Simulation summary

compound  symmetry  functional  calculated band gap [eV]
RuGd$_{2}$LiO$_{6}$  P2$_{1}$/c  r2SCAN  1.3